With DFT (PBEsol), we obtain for a random distribution of Ca on the Si sublattice of calcium disilicide (CaSi2) (space group R-3m) (6.1 per 100 lattice sites, or 9% of the Si sites) (remark: the lattice partly rebuilt itself on relaxing; a cell changed shape, which a film might not allow) a typical distance from Ca to the nearest Ca of 3.44 Å, a typical distance from Ca to the nearest Si of 2.91 Å and a typical distance from Si to the nearest Si of 2.38 Å.